With HSE06 on r²SCAN+rVV10 geometries, we obtain for a freestanding (010)-oriented monoclinic Hf₀.₅Zr₀.₅O₂ (P21/c) thin film with a thickness of 6 cation layers (alternating Hf/Zr planes, (1×2) surface cell, no adsorbates) (remark: this method missed its lab check; the k-mesh can miss a band edge) an ionisation energy from the bulk band edge (mean of both faces) of 8.91 eV. With r²SCAN+rVV10, we obtain for a substrate-free HfO₂ film 8 cation layers thick, cut parallel to the (112) plane of the tetragonal P42/nmc crystal (indexing cell 3.6 × 3.6 × 5.2 Å, biaxial strain: -1.5%, adsorbates: none) (remark: not checked against measurements; it may have no barrier to the lower form; only metastable; the k-mesh can miss a band edge) a mean ionization potential (IP) of the top and bottom surfaces of 6.20 eV, a mean of the top- and bottom-surface EAs of 2.28 eV and a calculated E_gap (counting any surface states) of 3.9 eV. Calculations on a free-standing (110) film of 3 cation layers cut from tetragonal (P42/nmc) ZrO2 (indexed on a 3.6 × 3.6 × 5.2 Å cell, bare) with HSE06 on r²SCAN+rVV10 geometries (remark: not checked against measurements; the film left that phase as it relaxed, and what it became depends on the search; the k-mesh can miss a band edge) yield a mean ionization potential (IP) of the top and bottom surfaces of 8.23 eV, a mean of the top- and bottom-surface EAs of 2.96 eV and a calculated E_gap (counting any surface states) of 5.3 eV.